Computed values

O interstitial defect in amorphous InGaZnO4, at a site where it rests at charge 0 as a peroxide ion, with O bonded to Ga at 1.99 Å, Zn at 2.06 Å, In at 2.30 Å, and O bonded to Zn at 1.99 Å, Zn at 2.20 Å | HSE06 (relaxed in HSE06) (remark: a learned potential made the glass; not checked against measurements, and a related check on crystals missed; one site in one model) | transition level below conduction band (0/-1): 1.12 eV | transition level below conduction band (-1/-2): 1.58 eV | transition level above valence band (0/-2): 1.05 eV | transition level above valence band (0/-1): 1.28 eV | transition level above valence band (-1/-2): 0.82 eV
adsorbate-free cubic-phase TaN(100) with structural distortion, surface N atom (bonded to 5 Ta, and to Mo of the adsorbate; 0.6 Å below the adsorbate-free surface's top heavy atom) beside intact adsorbed MoO2Cl2, coverage = 0.65/nm2 | PBEsol ΔSCF on r2SCAN+rVV10 geometries (remark: its lab check passed, but had no case like this; the thin slab distorts; the surface is metastable, as it has a lower form; the slab is probably too thin, so it may be 0.4 eV off) | core-level N 1s binding energy (from the Fermi level, calibrated to one measured line): 398.24 eV | core-level N 1s binding-energy shift (relative to the substrate's own line): -0.39 eV
COOH* → CO* + OH* on Ni(111) | rev-vdW-DF2 (remark: this method missed its lab check) | activation barrier from the adsorbed reactant: 0.46 eV
amorphous oxide with a metal composition of In:Ga:Zn = 5:1:3, In atom (neighbours O at 2.04, 2.05, 2.05, 2.24 and 2.51 Å; nearest metal Ga at 3.22 Å; 2.28 Å from the defect) at an O vacancy (charge +2; the missing O was bonded to 3 In and 1 Zn; nearest metals In at 2.3 Å, In at 2.7 Å, Zn at 2.7 Å, In at 2.8 Å and In at 3.4 Å) | r²SCAN (remark: such values missed their lab check, which had only other elements; a learned potential made the glass; includes a lasting rearrangement of the glass) | quadrupole coupling C_Q of ¹¹⁵In: 362 MHz | field-gradient asymmetry η: 0.59
aqueous cleavage of the Si-N bond of SiCl(OH)2-NHSiH3 (a cluster model of nitride with leftover Cl) by water (helped by H3PO4), 3 additional explicit water molecules, 1 M etchant, associative mechanism | LC-ωPBE-D3(BJ)/SMD//B3LYP-D4 (remark: this method missed its lab check; ωB97M-V's Si-N barriers are far below those from measured etch rates) | Gibbs energy barrier at 25 °C (largest rise from the reactants or any minimum reached first): 47.7 kJ/mol | log10 of the Eyring rate per bond in s⁻¹ (25 °C, 1 mol/L of etchant): 4.4
gas-phase dissociation SiMe2(OEt)2⁺ → SiMe(OEt)2 + CH3⁺ | ωB97M-V//ωB97X-D3(BJ) (remark: not checked against measurements) | dissociation energy at 0 K: 4.74 eV
ZB indium(III) phosphide, C-for-In substitution, 1×10²⁰ cm⁻³ of defects in the +1 charge state, neglecting phonon-carrier scattering | PBEsol (partly with r2SCAN force constants) + T-matrix and Boltzmann transport (remark: the same calculation in r2SCAN missed its lab check on dopants that give free carriers; the defect's scattering is probably a little low) | lattice thermal conductivity at 300 K (free paths limited by boundaries to 20 nm): 3.20 W/(m K) | lattice thermal conductivity at 300 K (free paths limited by boundaries to 100 nm): 6.45 W/(m K) | lattice thermal conductivity at 300 K (free paths limited by boundaries to 1000 nm): 12.6 W/(m K)
the gas-phase dissociative ionization e⁻ + AsF2Br → AsF2⁺ + Br + 2 e⁻ | PBE0-D3(BJ)//ωB97X-D3(BJ) (remark: not checked against measurements) | thermochemical threshold energy at 0 K: 12.04 eV
solid Ga(py)Cl2H, molecular solid, space group: P-1, formula units per primitive cell: 4 | r2SCAN+rVV10//rev-vdW-DF2 (remark: the same calculation in rev-vdW-DF2 missed its lab check on differences between like compounds) | static sublimation energy (no vibrations): 113.6 kJ/mol | sublimation enthalpy at 298 K (estimated as the static energy minus 2RT): 108.6 kJ/mol
gas-phase ion-pair formation e⁻ + AlMe2Ph → AlMePh⁺ + CH3⁻ + e⁻ | B2GP-PLYP-D3(BJ)//ωB97X-D3(BJ) (remark: not checked against measurements) | thermochemical threshold energy at 0 K: 9.56 eV
cubic diamond (carbon), Nb on a lattice site | DD-RSH-CAM | distance from the Nb atom to its nearest neighbour, C (charge +1): 1.82 Å | displacement of the Nb atom from the lattice site (charge +1): 0.53 Å | distance from the Nb atom to its nearest neighbour, C (charge 0): 1.86 Å | displacement of the Nb atom from the lattice site (charge 0): 0.10 Å | distance from the Nb atom to its nearest neighbour, C (charge -1): 1.88 Å | displacement of the Nb atom from the lattice site (charge -1): 0.02 Å
(Er, H) co-doped rutile TiO2 (1 Ti-site Er and 1 interstitial H in 8 f.u.), lowest-energy config. found, stress σ = 0, s.g. P1 | r2SCAN+rVV10 (remark: not checked against measurements) | mean bond length of Ti: 1.938 Å | shortest bond of Ti: 1.843 Å | effective coordination number of Ti: 5.4 | largest displacement of Ti from its ideal site: 0.25 Å | mean bond length of Er: 2.185 Å | shortest bond of Er: 2.154 Å
amorphous oxide with a metal composition of In:Ga:Zn = 2:1:1, Ga atom (bonded to 5 O; 3.33 Å from the defect) at interstitial H (charge -1; as a hydroxyl; nearest metals Zn at 2.5 Å, Zn at 2.6 Å, In at 2.6 Å, In at 2.8 Å and Ga at 2.8 Å) | LAK on r2SCAN geometries (remark: such values missed their lab check; a learned potential made the glass; metals trap two of the electrons, and in HSE06 such forms are almost never as stable as charge +1; includes a lasting rearrangement of the glass) | quadrupole coupling C_Q of ⁷¹Ga: 14.1 MHz
surface reaction PH2* → PH* + H* on the Si-terminated MnP-type RhSi(011) surface (axes b < a < c) | r2SCAN+rVV10//rev-vdW-DF2 (remark: the same calculation in rev-vdW-DF2 missed its lab check) | activation barrier from the adsorbed reactant: 0.51 eV
SiF overlayer on NiSi(010) (mixed Ni/Si termination, b < a < c), in-plane cell area 1.16 nm² | RPBE//rev-vdW-DF2 (remark: not checked against measurements; lies above a mixture of thinner and denser layers in rev-vdW-DF2) | mean formation energy per adsorbate (3.5 per nm², against HF(g), SiH4(g) and H2(g)): -1.69 eV
H⁻ + SnH(OH2)⁺ ion-pair channel of gas-phase SnH2(OH2) under electron impact | ωB97M-V//ωB97X-D3(BJ) (remark: not checked against measurements) | thermochemical threshold energy at 0 K: 8.18 eV
aniline adsorbed on fluorinated β-Ga2O3(010), with 2.9 terminal F and 8.7 bridging F per nm², undissociated, 0.73 molecules/nm² | RPBE-D3//r2SCAN+rVV10 (remark: not checked against measurements; the surface is metastable, as it has a lower form; a bond of the surface opens) | adsorption energy (negative if bound): -1.84 eV
gas-phase dissociative ionization e⁻ + InHMeCl → InHCl⁺ + CH3 + 2 e⁻ | ωB97M-V//ωB97X-D3(BJ) (remark: not checked against measurements) | thermochemical threshold energy at 0 K: 10.08 eV
hydroxylated α-cristobalite SiO2(101) (4.9 OH/nm², single silanols), etch step (*O)3GeF + HF(g) → (*O)2GeF2 + *OH (HF breaking the Ge-O back bond; Ge in place of the reacting Si atom), simulation cell of 1.63 nm² | r2SCAN+rVV10 | Ge-F distance at the transition state (a bond that the reaction forms): 2.06 Å | O-H distance at the transition state (a bond that the reaction forms): 1.19 Å | F-H distance at the transition state (a bond that the reaction breaks): 1.17 Å | Ge-O distance at the transition state (a bond that the reaction breaks): 1.90 Å | lower bound on the transition state's imaginary frequency: 540 cm-1
tetragonal (P42/nmc) ZrO2 with Sc on 6.25% of the cation sites and compensating vacancies on 1.56% of the O sites, clamped to the polar phase's (111) plane at -2% biaxial strain, in its own lowest orientation, one quasi-random Zr30Sc2O63 cell | HSE06 on r2SCAN+rVV10 geometries (remark: the same calculation in r2SCAN+rVV10 missed its lab check) | energy relative to the polar Pca21 film: -7.6 meV per formula unit
amorphous WO3 with 4.1 OH per nm² (a model of tungsten's native oxide), reaction C2H5O* + H* → EtOH at a full inhibitor layer of ethanol (bound by EtOH + OH* → C2H5O* + H2O; 3.4 per nm²), 1.46 nm² cell | transition-state theory on optB88-vdW//r2SCAN+rVV10 (remark: r2SCAN+rVV10 missed its lab check on layers' densities and losses; may be too low, as electrons probably enter the slab's coarsely sampled conduction band; one patch of a glass that a learned potential made) | Arrhenius activation energy of the forward reaction (250 °C): 0.14 eV | log10 of the rate constant of the forward reaction in s⁻¹ (250 °C): 11.6 | Arrhenius activation energy of desorption of the gaseous product (250 °C): 1.90 eV | log10 of the rate constant of desorption of the gaseous product in s⁻¹ (250 °C): 0.2
NiSi2, open step along [11-2] on the (111) surface, fluorite structure, unreconstructed, terrace ending in a whole Si-Ni-Si layer, one layer high, from the vicinal (132) surface with terraces 7.6 Å wide, second lowest-energy edge termination in PBEsol at midway chemical potentials, whose least coordinated atom is Si with 5 neighbours, with 1 more Si atom per period than the crystal and its terraces would have | r2SCAN+rVV10 on rescaled PBEsol geometries (remark: such dipoles came out smaller than the few measured ones) | step dipole moment per period (positive if it lowers the work function): -0.268 D
amorphous oxide with a metal composition of In:Ga:Zn = 1:1:4, Zn atom (neighbours O at 1.90, 1.96 and 1.96 Å; H at 1.71 Å; nearest metal Zn at 2.69 Å; 1.71 Å from the defect) at interstitial H (charge 0; as H on metal; nearest metals Zn at 1.7 Å, In at 2.0 Å, Zn at 2.7 Å, In at 2.8 Å and Zn at 3.2 Å) | r²SCAN (remark: a learned potential made the glass; the structure isn't a minimum in HSE06; the isotropic part lacks core polarization; this form is never the stable one in HSE06) | isotropic ⁶⁷Zn hyperfine coupling: -45.9 MHz | principal ⁶⁷Zn hyperfine value (smallest in size): -38.7 MHz | principal ⁶⁷Zn hyperfine value (middle in size): -40.3 MHz | principal ⁶⁷Zn hyperfine value (largest in size): -58.9 MHz
shorted BaTiO3-based FeCAP (P4mm phase, (001) orientation) with Pt(001) electrodes, 13 cation planes thick, ending in TiO2, fcc Pt strained to fit the film, abrupt single-domain model | HSE06 band edges on the r2SCAN+rVV10 line-up (remark: this method missed its lab check; carriers spilled into the film in r2SCAN+rVV10, so barriers and fields reflect a pinned band edge, not the interface) | electron barrier (interface that the polarization points away from): 0.63 eV | electron barrier (interface that the polarization points toward): 0.10 eV | hole barrier (interface that the polarization points away from): 2.68 eV | hole barrier (interface that the polarization points toward): 3.21 eV
ionizing collision of an electron with a free AlClI molecule producing AlCl + I⁺ + 2e | r2SCAN-D4//ωB97X-D3(BJ) (remark: not checked against measurements) | thermochemical threshold energy at 0 K: 12.30 eV
gaseous CoClBr, name: bromochlorocobalt | CCSD(T)//ωB97X-D3(BJ) (remark: not checked against measurements) | vertical ionization energy: 10.59 eV | adiabatic ionization energy: 10.52 eV | vertical electron affinity: 2.53 eV | adiabatic electron affinity: 2.55 eV | anion vertical detachment energy: 2.68 eV
a free-standing (210) film of 3 cation layers cut from antipolar orthorhombic (Pbca) Hf0.5Zr0.5O2, indexed on a 10.0 × 5.2 × 5.1 Å cell, Hf and Zr in alternate planes, bare | r2SCAN+rVV10 (remark: not checked against measurements; it may have no barrier to the lower form; only metastable) | surface energy (mean of both faces): 2.1 J/m2 | energy relative to the bulk monoclinic (P21/c) phase: 1650.3 meV per cation | energy above the lowest structure found for this film: 50 meV per cation | magnitude of the difference between its faces' vacuum levels: 0.00 eV
clean TiN(100) surface, reaction [C4H12NSi]* + Mo(NtBu)2(NMe2)2 → NMe2* + [C4H12NSi]Mo(NtBu)2(NMe2)* (Mo(NtBu)2(NMe2)2 = bis(tert-butylimido)bis(dimethylamido)molybdenum) at a full inhibitor layer of bis(dimethylamino)dimethylsilane (bound by SiMe2(NMe2)2 → SiC4H12N* + C2H6N*; 1.1 per nm²), 1.78 nm² supercell, gas pressure 10 Pa | transition-state theory on rev-vdW-DF2//r2SCAN+rVV10 (remark: not checked against measurements; its electronic state is in doubt; other bonds change too; the product can fall back, so it assumes a further step that takes 1 s; with estimated vibrations) | log10 of the net rate per site in s⁻¹, ignoring competing reactions (150 °C): -33.6 | log10 of the net rate per site in s⁻¹, ignoring competing reactions (250 °C): -30.1 | log10 of the net rate per site in s⁻¹, ignoring competing reactions (350 °C): -28.3
bare α-Al2O3(0001), surface Al atom (bonded to 3 O, and to C of the adsorbate; 0.7 Å above the adsorbate-free surface's top heavy atom) beside reacted SiMe3(OH) (split into C2H7OSi (on Al and O) and CH3 (on Al)), coverage 0.73 per nm² | r2SCAN ΔSCF on r2SCAN+rVV10 geometries (remark: its lab check passed, but had no case like this; its calibration, in a metal, may not carry over; other products may be lower) | core-level Al 2p3/2 binding energy (from the vacuum level of the adsorbate-free surface, calibrated to one measured line): 78.00 eV
free pair of neutral oxygen and neon atoms, lowest state identified, spin-unrestricted SCF | scalar-relativistic r2SCAN | net number of unpaired spins (0.07 Å apart): 0.00 | net number of unpaired spins (0.1 Å apart): 0.00 | net number of unpaired spins (0.125 Å apart): 0.00 | net number of unpaired spins (0.15 Å apart): 0.00 | net number of unpaired spins (0.2 Å apart): 2 | net number of unpaired spins (0.25 Å apart): 2
MoSi2 (molybdenum disilicide) (space group I4/mmm), γ-line for a rigid shift of 1/2[1-11] on the (110) plane, d = 2.26 Å between the atomic planes on either side of the cut | LDA on r2SCAN geometries (remark: not checked against measurements) | unstable stacking fault energy (also relaxed sideways): 2118 mJ/m²
O-vacancy defect near the interface between Al2O3 and GaN(0001), interface 2, GaN (000-1) (N face)/amorphous Al2O3, d = 2.9 Å into the Al2O3, site bonded to 3 Al atoms, Fermi level at the VBM of GaN, against O2 molecules | HSE (remark: one site in one model; includes a wider rearrangement of the stack; a lower structure may be missing; not checked against measurements) | formation energy (charge +2): 2.39 eV